EuAl2Ge2 (P-3m1, #164), (11-20) surface, 6.3 Å thick layer by HSE12 => magnetization M 1.40 μ_B/atom